Simulation summary

* fluorine-doped silicate glass (SiOF) with 7 at% F (Si36F8O68 supercell), reaction Si-O + H2 → Si-H + H-O of one molecule with one Si-O bond, at the bond with the lowest transition state found: r²SCAN+rVV10 (remark: barely checked against measurements; the glass is a bond-switching model; probably about 0.2 eV too low, to judge by coupled cluster on molecules) barrier height from the molecule's lowest-energy configuration adjacent to the bond 2.26 eV
* α-cristobalite SiO2(101) with 4.9 Si-H per nm², etch step (*O)3SiH + HF(g) + H2O(g) → (*O)3SiF + H2(g) + H2O(g) (HF replacing H, with H2O as the proton's relay), 1.63 nm² cell: HSE06-D3(BJ)//r²SCAN+rVV10 (remark: r2SCAN+rVV10 missed its lab check on barriers) activation energy E_a with respect to the adsorbed reactant state 1.33 eV, transition-state energy minus the sum of the isolated reactant energies 0.57 eV, E_a,rev (from adsorbed products) 2.14 eV
* otherwise H-covered Si(001) with a (2×1) reconstruction, reaction B2H6(g) → BH3* + BH3(g) (dissociative adsorption) at the two atoms of one dimer (bare Ge and bare Ge), 2.36 nm² cell: ωB97M-V//r²SCAN+rVV10 (remark: r2SCAN+rVV10 missed its lab check on barriers; the products lie above the transition state; the saddle covers only part of the step) energy barrier measured from the adsorbed state 0.64 eV, ΔE‡ measured from the infinitely separated reactants 0.22 eV, maximum uphill energy along the full pathway through desorption, from any state to any later one 0.80 eV
* slab of Si(110) whose top-layer atoms are each capped with one H, etch step (*Si)(*SiH)2SiH + H2O(g) → (*SiH)2SiH(OH) + *SiH (H2O breaking the Si-Si back bond), 1.25 nm² cell: rev-vdW-DF2//r²SCAN+rVV10 (remark: r2SCAN+rVV10 missed its lab check on barriers) activation energy E_a with respect to the adsorbed reactant state 1.40 eV, transition-state energy minus the sum of the isolated reactant energies 1.27 eV, E_a,rev 1.44 eV, overall barrier height (largest energy of any state relative to any preceding state) 1.40 eV
* Ru(0001) surface, no adsorbates or surface termination groups, reaction WF4* → WF3* + F* (further dissociation; following WF6 → WF5* + F* and then WF5* → WF4* + F*; the grafted W is bonded to three Ru of the surface), 1.01 nm² cell: RPBE//r²SCAN+rVV10 (remark: not checked against measurements) activation energy 1.23 eV, E_a,rev 0.11 eV
* amorphous Si3N4 with 4.3×10¹⁴ cm⁻² NH2 and 4.3×10¹⁴ cm⁻² NH, reaction N-H* + Ru(cymene)(chd) → N-Ru(cymene)(chd·H)* (Ru(cymene)(chd) = (1,3-cyclohexadiene)(p-cymene)ruthenium) at a full inhibitor layer of acetylacetone (enol) (bound by Hacac + NH2* → C5H7O2* + NH3; 3.4 per nm²), less one molecule per cell,, 1.16 nm² cell: HSE06-D3(BJ)//r²SCAN+rVV10 (remark: not checked against measurements; a higher saddle may lie on the way; a spectator ligand has slipped on or left its metal; crowded by its periodic images; from a constrained structure, not a true saddle; its edge-sharing tetrahedra may be unusually reactive; one patch of a glass that a learned potential made; the slab has a lower form) reaction barrier from the adsorbed state 4.93 eV
* amorphous Al2O3 with 7.2 OH per nm², reaction MeSH → SMe* + H* (by S-H scission; MeSH = methanethiol), 1.11 nm² cell: HSE06-D3(BJ)//r²SCAN+rVV10 (remark: r2SCAN+rVV10 missed its lab check on barriers; one patch of a glass that a learned potential made; the slab has a lower form) reaction barrier from the adsorbed state 0.80 eV, transition-state level, with the zero of energy at the separated reactants -0.03 eV
* otherwise H-covered Ge(001)-2×1, reaction Si3H8(g) → SiH(SiH3)2* + H* (dissociative adsorption) at the two atoms of one dimer (bare Ge and bare Ge), 2.56 nm² cell: rev-vdW-DF2//r²SCAN+rVV10 (remark: r2SCAN+rVV10 missed its lab check on barriers) energy barrier measured from the adsorbed state 0.62 eV, ΔE‡ measured from the infinitely separated reactants 0.06 eV, E_a,rev 1.67 eV, energetic span δE, max(E_j − E_i) with state j after state i 0.62 eV
* anatase TiO2(001) with a terminal hydroxyl coverage of 4.7 OH/nm², reaction O-Ti(OiPr)3* + H2O → O-Ti(OH)(OiPr)2* + iPrOH (co-reactant's ligand exchange; following O-H* + Ti(OiPr)4 → O-Ti(OiPr)3* + iPrOH; the grafted Ti is bonded to one O and one OH of the surface), 1.28 nm² cell: RPBE//r²SCAN+rVV10 (remark: r2SCAN+rVV10 missed its lab check on barriers; a higher saddle may lie on the way; a lower path may exist; other bonds change too; the saddle covers only a later part of the step) energy barrier measured from the adsorbed state 0.45 eV, ΔE‡ measured from the infinitely separated reactants 0.19 eV, E_a,rev (from adsorbed products) 0.10 eV, maximum uphill energy along the full pathway through desorption, from any state to any later one 0.45 eV
* bare C54-TiSi2(001) slab, reaction C5H13O2Si* → C3H7* + C2H6O2Si* at a full inhibitor layer of trimethoxy(propyl)silane (bound by Si(nPr)(OMe)3 → SiC5H13O2* + CH3O*; 1.3 per nm²), 1.57 nm² cell: r²SCAN+rVV10 (remark: this method missed its lab check on layers' densities and losses; the slab has a lower form) activation barrier 1.88 eV